Simulation summary

| crystal | case | theory | distance between the Pt and C atoms of the reacting bond in the first reactant [Å] | first-reactant Mayer bond order for the Pt–C bond that undergoes reaction | Hirshfeld charge of Pt in the first reactant [e] | r(Al-H) for the reacting bond of reactant 2 [Å] | Mayer bond order of the reacting Al-H bond in the second reactant | Hirshfeld (stockholder) charge of aluminum in the second reactant [e] |
|---|---|---|---|---|---|---|---|---|
| gas-phase ligand exchange Pt(CH3)2(cod) + AlH(CH3)2 → PtH(CH3)(cod) + Al(CH3)3 | cod: 1,5-cyclooctadiene | ωB97X-D3(BJ) | 2.06 | 0.93 | 0.36 | 1.59 | 0.94 | 0.55 |